Calculated properties

Formula, Space group, Theory, Remark, E_form [eV per atom]
LiS, "P63/mmc, No. 194", WC, doubtful: it includes the strain energy of another functional's geometry, -0.98
TiV3Mn8, "P-4m2, No. 115", DFT-PBEsol, -, -0.17
InGa3As3Sb, "R3m, No. 160", r²SCAN-L, doubtful: it includes the strain energy of another functional's geometry, -0.28
TaCo6Ag5, Cmmm, DFT-PBEsol, -, 0.37
Au2MgSiS3Se, "Cm, No. 8", PBEsol+D3(BJ), doubtful: it includes the strain energy of another functional's geometry, -0.48
Fe4Co3Pd, "I4/mmm, No. 139", MACE-MPA-0 (machine-learned potential), doubtful: it relaxed to a cell whose proportions differ from the given one's by over 8%, 0.00
PdPtNiGa, "P4/nmm, No. 129", DFT-PBEsol, -, -0.43
C2N2Se3, "Pnma, No. 62", SevenNet-l3i5+D3(BJ) (machine-learned potential), -, 0.44
NaSnCl3, Cm, MACE-MPA-0 (machine-learned potential), -, -1.44
Sn4TiS4Se6, "P3m1, No. 156", PET-OMat-S+D3(BJ) (machine-learned potential), -, -0.57
RuNi5Cu2, P-6m2, GAM, doubtful: it includes the strain energy of another functional's geometry, 0.15
Y3Pt4As4, "Immm, No. 71", PET-OMat-S (machine-learned potential), -, -0.97